First-principles data

We ran DFT (PBEsol) on tetragonal ordered K₀.₅Na₀.₅RbSe (space group P4mm, no. 99) and found that its median energy of optical transitions is 4.770 eV. We ran MS0 on rhombohedral AgRhSe₂ (space group R3̄m, no. 166) and found that its median energy of optical transitions is 1.895 eV. When Mg5CdO6 (space group P-6m2) (on the lattice of Mg5ZnO6) is calculated with r2SCAN meta-GGA, the median energy of optical transitions is 10.93 eV. We ran DFT (PBEsol) on Sr2MgSe3 (space group Immm) (on the lattice of Ca2MgSe3) and found that its median energy of optical transitions is 5.769 eV. When hexagonal BCRb (space group P6₃/mmc, no. 194) is calculated with r2SCAN meta-GGA, the median energy of optical transitions is 2.587 eV. We ran mBJ on tetragonal Cl₂F₂InK (space group P4/mmm, no. 123) and found that its median energy of optical transitions is 13.00 eV. We ran HLE17 on cubic AlMgNbO₆Sr (space group F4̄3m, no. 216) and found that its median energy of optical transitions is 8.439 eV. We ran HSE06+BSE on monoclinic KAuO₂ (potassium aurate(III)) (space group C2/m, no. 12) and found that its median energy of optical transitions is 6.474 eV. When tetragonal ordered K₀.₅Na₀.₅CsSe (space group P4mm, no. 99) is calculated with DFT-LDA, the median energy of optical transitions is 4.276 eV and the direction-averaged hole mass mh (harmonic mean) is 1.369 m0. When tetragonal BrGaO₄Sb₂ (space group P4/mmm, no. 123) is calculated with r2SCAN+D4, the median energy of optical transitions is 6.055 eV. When YBiO2F2 (space group P-4m2) is calculated with DFT (PBEsol), the median energy of optical transitions is 6.830 eV. When tetragonal KSbSr (space group P4/nmm, no. 129) (lattice parameters set to KCaSb values) is calculated with MVS, the median energy of optical transitions is 4.370 eV.